With HSE06, we obtain for substitutional Cr on the Cu site (Cr_Cu) in chalcostibite copper antimony disulfide [Pnma] (1 in 8) (remark: doubtful: it includes the strain energy of another functional's geometry) a substitution energy of 0.06 eV.

Calculations on a neutral Cu monovacancy (V_Cu) in CuAl7 [P1] (32-atom cell, Cu-rich) with PBEsol yield a formation energy of 0.90 eV.

Calculations on a (100) film of CrRh3 (about 8 Å thick, with Ga for the outermost Cr) with r2SCAN yield a density of states within about 0.2 eV of the Fermi level of 1.041 states/eV per atom, a spin polarisation near the Fermi level of 31.89 % and a largest spin moment on one atom of 2.519 μB.

With PBEsol+DMFT, we obtain for substitutional Ni on the In site (Ni_In) (3-fold site) in In3Se4 [R-3m] (1 in 12) a largest lasting moment of a d shell in the paramagnet of 0.839 μB and a largest instantaneous moment of a d shell of 1.161 μB.

Calculations on the (10-10) surface of FrRb2Br3 [P-3m1] (17.1 Å film) with PET-MAD-S 1.6 (machine-learned potential) yield a surface energy of 0.27 J/m2.

Calculations on Sn substituting for Pt in PtMn [P4/mmm] (1 in 16) with HSE06 yield a net spin moment of the cell of 0.000 μB.

Calculations on substitutional Ge on the Te site (Ge_Te) in B8 magnesium telluride (4.17% Ge) with PBEsol yield a net spin moment of the cell of 2 μB and a largest spin moment on one atom of 0.634 μB.

With r2SCAN, we obtain for the (100) surface of CaNi2In2 [I4/mmm] (6.5 Å film) a density of states within about 0.2 eV of the Fermi level of 0.570 states/eV per atom.

Calculations on YFe4As2 [P42/mnm] with MACE-MPA-0 (machine-learned potential) yield a shear modulus (Hill average) of 50.34 GPa, a Young's modulus (Hill average) of 131.2 GPa, an elastic constant C11 of 158.3 GPa, an elastic constant C12 of 104.7 GPa, an elastic constant C13 of 82.09 GPa and an elastic constant C33 of 148.8 GPa.

With MACE-MPA-0 (machine-learned potential), we obtain for Hf2Ni4ZnIn [P-3m1] a formation energy of -0.41 eV/atom.

With LDA, we obtain for the (110) surface of ScAgZn2 [Fm-3m] (13.5 Å film) a density of states within about 0.2 eV of the Fermi level of 0.442 states/eV per atom.

Calculations on the (100) surface of AlSnS2 [I4/mcm] (7.8 Å film) with r2SCAN yield a surface energy of 0.12 J/m2.

With r2SCAN, we obtain for substitutional Zn on the Cu site (Zn_Cu) in Pt3Cu2 [P-3m1] (1 in 14) a density of states within about 0.4 eV of the Fermi level of 0.733 states/eV per atom.

Calculations on neutral Pt on the Rh site (Pt_Rh) in Ca3Pt2Rh2Ge4 [Immm] (33-atom cell, from the pure elements) with r2SCAN+D3(BJ)-ATM (remark: doubtful: it includes the strain energy of another functional's geometry) yield a formation energy of -0.02 eV.

With TASK, we obtain for Mg2Cd2S3Se [Cm] (remark: doubtful) a hole mass (harmonic mean over directions) of 0.754 m_e.

Calculations on the (10-10) surface of TiSiO4 [P63mc] (4.8 Å film) with HSE06 yield an ionization potential of 7.30 eV.